Simulation summary

When an O atom (in C8H20HfO4; bonded to C and Hf, and to Si of the surface) of reacted Hf(OEt)4 (split into C6H15HfO3 (on O) and C2H5O (on Si)) on amorphous SiO2 with 4.1 OH per nm² (coverage 0.34 per nm²) is calculated with r2SCAN ΔSCF on r2SCAN+rVV10 geometries (remark: its lab check passed, but had no case like this; one small patch, and a learned potential made the glass; the surface is metastable, as it has a lower form; other products may be lower), the O 1s XPS binding energy referred to the vacuum level of the surface before adsorption and calibrated to a single measured peak is 538.32 eV, the O 1s relative binding energy (substrate line set to zero) is 0.12 eV, the ΔBE_initial(O 1s) vs. substrate peak is 0.29 eV and the final-state component of the O 1s CLS (referenced to the substrate line) is -0.17 eV.
When a surface O atom (bonded to Al, and to Mo of the adsorbate; 0.6 Å above the adsorbate-free surface's top heavy atom) beside the adsorbed product of the step O-H* + MoF6 → O-MoF5* + HF on hydroxylated α-Al₂O₃(0001) termination with 15.3 μ-OH/nm² (coverage 0.73 × 10¹⁴ cm⁻²) is calculated with r2SCAN ΔSCF on r2SCAN+rVV10 geometries (remark: its lab check passed, but had no case like this; the product may have lower forms; less sure, as electrons probably drifted into a level that the hole pulls down), the O 1s XPS binding energy referred to the vacuum level of the surface before adsorption and calibrated to a single measured peak is 536.00 eV, the O 1s relative binding energy (substrate line set to zero) is 1.76 eV and the final-state component of the O 1s CLS (referenced to the substrate line) is -0.92 eV.
We ran HSE06 ΔSCF on r2SCAN+rVV10 geometries on an O atom (in C5H7O2; bonded to C, and to Hf of the surface) of reacted acetylacetone (enol) (split into C5H7O2 (on Hf) and H (on O)) on hydroxylated monoclinic HfO2(001), with 7.6 bridging OH per nm² (coverage 0.95 per nm²) (remark: its lab check passed, but had no case like this; other products may be lower) and found that its O 1s XPS binding energy referred to the vacuum level of the surface before adsorption and calibrated to a single measured peak is 536.36 eV and its O 1s relative binding energy (substrate line set to zero) is 1.04 eV.